First-principles data

Within DFT-r2SCAN, interstitial Mo in luzonite Ga3AlAs4 (P-43m) (an ordered alloy) is found to have a Q_Bader(Mo), q = +2 of 0.55 e, a Q_Bader(Mo), q = +1 of 0.37 e and a Q_Bader(Mo), q = 0 of 0.20 e.